Computed values

Compound	Symmetry	System	Method	Calculated lowest direct bandgap [eV]	experiment
SnSiC2	No. 115	+1.5% equibiaxial strain in (110)	HSE06@PBE	2.709	-
Sc2SeTe2	-	sheet	hybrid DFT (HSE06)	2.030	-
TlAlF4	No. 140	+1.5% equibiaxial strain in (110)	HSE06@PBE	5.367	-
AlB3N4	P-43m	-	GW (G0W0@PBEsol)	5.117	-
ScB2N3	No. 42	lattice parameters set to AlB2N3 values	LAK	2.411	-
CuSbF2Br2	No. 31	-	PBEsol0	2.817	-
2H-WSe2	-	-	MS2	1.555	smallest direct gap = 1.71 eV (2H, 77 K, A exciton transition energy, exciton binding not added)
In2SeS	No. 187	-	HSE06@PBE	1.071	-
SnGeO2	No. 36	-	hybrid DFT (HSE06)	2.922	-
zinc-blende GaP	-	-1% equibiaxial strain in (110)	revPBE	2.059	unstrained GaP (F-43m): smallest direct gap = 2.78 eV (298 K, at zone centre)
Li6F5Br	No. 10	-	DFT (PBE)	3.187	-
Cd3ZnSe4	P-43m	-	HSE06@PBE	1.431	-